Task: estimate the HSE06 hybrid DFT result for PdAu4Zn in C2/m.
Answer: theoretical band gap 0.00 eV

Task: estimate the r2SCAN meta-GGA result for Ba2MgCu3Sn4 in P-4m2.
Answer: resistivity times mean free path along worst axis 32.5 ×10⁻¹⁶ Ω m²